We ran r2SCAN on a Zn atom (bonded to 4 O; 3.94 Å from the defect) at interstitial H (charge -1; as a hydroxyl; nearest metals Zn at 2.4 Å, Ga at 2.5 Å, Ga at 2.7 Å, Zn at 2.9 Å and Zn at 2.9 Å) in glassy InGaZnO4 (remark: not checked against measurements; a learned potential made the glass; it may ionize in a larger cell; metals trap two of the electrons, and in HSE06 such forms are almost never as stable as charge +1; without the cell's charged background, about 0.2 eV higher per unit of positive charge; with the core hole its sign may differ) and found that its initial-state ΔBE(Zn 1s) vs. the Zn mean in the defect-free film is -0.48 eV and its initial-state Zn 1s core-level binding energy shift relative to the same atom in the defect-free structure is 0.04 eV.

We ran transition-state theory on r2SCAN+rVV10 on the reaction O-H* + Hf(NEtMe)4 → O-Hf(NEtMe)3* + HNEtMe (with further changes of bonds; Hf(NEtMe)4 = tetrakis(ethylmethylamido)hafnium) on amorphous SiO2 with 4.1 OH/nm² (cell footprint 1.45 nm², gas pressure set to 10 Pa) (remark: this method missed its lab check on sticking probabilities; an upper limit; no saddle was found; one patch of a glass that a learned potential made; other bonds change too; the slab has a lower form) and found that its base-10 logarithm of the per-site net rate in s⁻¹ at 150 °C, assuming no competing reactions is 4.1, its base-10 logarithm of the per-site net rate in s⁻¹ at 250 °C, assuming no competing reactions is 4.1, its base-10 logarithm of the per-site net rate in s⁻¹ at 350 °C, assuming no competing reactions is 4.0 and its base-10 logarithm of the per-site net rate in s⁻¹ at 450 °C, assuming no competing reactions is 4.0.

We ran r2SCAN ΔSCF on r2SCAN+rVV10 geometries on a C atom (bonded to 2 H, N and C; one of 4 alike) of intact adsorbed Hf(NEtMe)4 on hydroxylated monoclinic HfO2(-111), with 2.3 terminal OH and 2.3 bridging OH per nm² (coverage 0.76 per nm²) (remark: its lab check passed, but had no case like this) and found that its C 1s core ionization energy (relative to the vacuum level of the surface with no adsorbate, calibrated using one experimental peak) is 290.23 eV.